Ba₂HgGe [Fm-3m, No. 225]
functional: PET-OMAD-S (machine-learned potential)
Voigt–Reuss–Hill shear modulus: 18.44 GPa
Hill-averaged Young's modulus: 46.12 GPa
C11: 55.08 GPa
C12: 18.71 GPa
C44: 18.60 GPa
VRH Poisson's ratio: 0.251

Ta₂NiAl₃ [R-3m, No. 166]
functional: EAM (force field)
remark: doubtful: it relaxed to a cell whose proportions differ from the given one's by over 8%
Voigt–Reuss–Hill shear modulus: 36.17 GPa
Hill-averaged Young's modulus: 98.85 GPa
C11: 167.7 GPa
C12: 96.98 GPa
C13: 97.31 GPa
C33: 194.0 GPa

Hf2PtAu [Cmmm]
functional: MACE-MPA-0 (machine-learned potential)
Voigt–Reuss–Hill shear modulus: 25.58 GPa
Hill-averaged Young's modulus: 72.63 GPa
VRH Poisson's ratio: 0.420
isotropic aggregate VP: 3.367 km s⁻¹
transverse elastic wave velocity in the polycrystal: 1.252 km s⁻¹
elastic-constant Debye temperature TD: 158.4 K

Pb₃SrTa₂O₉ [P6₃/m, No. 176]
functional: SevenNet-0 (machine-learned potential)
Voigt–Reuss–Hill shear modulus: 21.56 GPa
Hill-averaged Young's modulus: 59.46 GPa
C11: 129.7 GPa
C12: 89.30 GPa
C13: 56.43 GPa
C33: 97.01 GPa